Si [Fd-3m], Te on Si's site at the 90° Shockley partial, Burgers vector 1/6⟨112⟩, line along ⟨110⟩, glide plane (111), core structure: glide set, with the double-period reconstruction, one defect per 15.4 Å of line
functional: DFT (r2SCAN)
remark: not checked against measurements
charge transition level ε(+1/0) at the dislocation core, relative to the bulk VBM: 0.42 eV
charge transition level ε(+2/+1) in the bulk, relative to the VBM: 0.42 eV
charge transition level ε(+1/0) in the bulk, relative to the VBM: 0.67 eV

C [Fd-3m], B on C's site at the 90° Shockley partial, Burgers vector 1/6⟨112⟩, line along ⟨110⟩, glide plane (111), core structure: glide set, with the double-period reconstruction, one defect per 10.1 Å of line
functional: DFT (r2SCAN)
remark: not checked against measurements
charge transition level ε(0/-1) at the dislocation core, relative to the bulk VBM: 0.09 eV

GaAs [F-43m], Fe on Ga's site at the Ga core of the 90° Shockley partial, Burgers vector 1/6⟨112⟩, line along ⟨110⟩, glide plane (111), core structure: glide set, with the double-period reconstruction, one defect per 16.0 Å of line
functional: DFT (r2SCAN)
remark: not checked against measurements; includes the potential of a charged line, which depends on the cell
charge transition level ε(+1/-1) at the dislocation core, relative to the bulk VBM: 0.56 eV

SiC [P63mc, #186], Ni interstitial at the C-core 30° basal Shockley partial dislocation, 4H polytype, Burgers vector 1/3⟨1-100⟩, line along ⟨11-20⟩, glide plane (0001), core structure: glide set, with its core atoms paired along the line, one defect per 12.3 Å of line
functional: HSE06 on r2SCAN geometries
remark: not checked against measurements
charge transition level ε(+1/0) in the bulk, relative to the VBM: 0.70 eV

GaN [P63mc, #186], Mg_i at a pure-edge threading dislocation with b = 1/3⟨11-20⟩, Burgers vector 1/3⟨11-20⟩, line along [0001], glide plane (1-100), core structure: 5/7 ring, one defect per 10.4 Å of line
functional: DFT (r2SCAN)
remark: not checked against measurements
charge transition level ε(0/-1) at the dislocation core, relative to the bulk VBM: 1.85 eV